Simulation summary

[r²SCAN] trigonal TlPbNaBr6 (P312) (remark: without LO-TO splitting): top zone-centre optical mode = 142 cm^-1
[HSE] tetragonal PdPt3 (I4/mmm), -1.5% (001) biaxial strain (remark: without LO-TO splitting): top zone-centre optical mode = 206 cm^-1
[GGA-PBEsol] rhombohedral SnTiZn2O6 (R3), cell parameters taken from Zn2TiGeO6 (remark: without LO-TO splitting): top zone-centre optical mode = 796 cm^-1
[r²SCAN] monoclinic SnCd2Cs2Te4 (C2/m), uniaxial [100] strain of -3% (remark: without LO-TO splitting): top zone-centre optical mode = 161 cm^-1
[SOGGA] tetragonal Al4Cu3Pt (P4/mmm) (remark: without LO-TO splitting): top zone-centre optical mode = 385 cm^-1
[r²SCAN] orthorhombic Y2Se3 (yttrium sesquiselenide) (Fddd), cell parameters taken from Y2S3 (remark: without LO-TO splitting): top zone-centre optical mode = 256 cm^-1
[r²SCAN] trigonal Al2In2NAs3 (P3m1), cell parameters taken from In2Al2NP3 (remark: without LO-TO splitting): top zone-centre optical mode = 553 cm^-1
[r²SCAN] Ta2ZrSi3C6 (P3m1) (remark: without LO-TO splitting): top zone-centre optical mode = 774 cm^-1
[GGA-PBEsol] cubic ZnKSb (F-43m) (remark: without LO-TO splitting): top zone-centre optical mode = 178 cm^-1
[r²SCAN] orthorhombic PbSi2Ge3 (Imm2) (remark: without LO-TO splitting): top zone-centre optical mode = 398 cm^-1
[WC] rhombohedral Bi2CdK4 (R-3m) (remark: without LO-TO splitting): top zone-centre optical mode = 198 cm^-1
[HSE06+D3(BJ)] hexagonal TiWS2Se2 (P-6m2) (remark: without LO-TO splitting): top zone-centre optical mode = 442 cm^-1